First-principles data

hexagonal BaPtSb (space group P-6m2)
functional: r2SCAN+rVV10
shear modulus μ: 25 GPa
Young's modulus E: 67 GPa

orthorhombic BaNb8O14 (space group Pbam)
functional: r2SCAN
shear modulus μ: 113 GPa
Young's modulus E: 283 GPa

Rh2InH2 (space group I4/mmm)
functional: r2SCAN+rVV10
shear modulus μ: 61 GPa
Young's modulus E: 164 GPa

orthorhombic Ru7IrB16 (space group Imm2)
functional: r2SCAN
shear modulus μ: 164 GPa
Young's modulus E: 416 GPa

Zr5Si3N (space group P63/mcm)
functional: r2SCAN
shear modulus μ: 109 GPa
Young's modulus E: 265 GPa

orthorhombic Ti2TaRe5N12 (space group Amm2)
functional: r2SCAN
shear modulus μ: 155 GPa
Young's modulus E: 382 GPa

rhombohedral LaPt6 (space group R-3m)
functional: r2SCAN+rVV10
shear modulus μ: 72 GPa
Young's modulus E: 194 GPa

tetragonal FeNi11Al4 (space group I4/mmm)
functional: r2SCAN
shear modulus μ: 93 GPa
Young's modulus E: 242 GPa

Mo2Pt (space group C2/m)
functional: r2SCAN
shear modulus μ: 91 GPa
Young's modulus E: 245 GPa

La3RhO7 (space group Cmcm)
functional: r2SCAN
shear modulus μ: 55 GPa
Young's modulus E: 143 GPa

rhombohedral Zr11N12 (space group R-3m)
functional: r2SCAN
shear modulus μ: 121 GPa
Young's modulus E: 308 GPa

monoclinic Mo2Zn (space group P2_1/m)
functional: r2SCAN
shear modulus μ: 88 GPa
Young's modulus E: 229 GPa